Calculated properties

VSiO<sub>3</sub> [R-3, No. 148], temperature: 600 / Boltzmann equation in the hybrid HSE06 / mean width of the phonons, as a share of their frequency, at 600 K by the Boltzmann equation in HSE06: 1.79 % / share of the lattice thermal conductivity that is tunnelling between modes at 600 K by the Boltzmann equation in HSE06: 5.04 %
BaGaAlO<sub>4</sub> [P6<sub>3</sub>, No. 173], temperature: 600 / Boltzmann equation in the hybrid HSE06 / mean width of the phonons, as a share of their frequency, at 600 K by the Boltzmann equation in HSE06: 26.79 %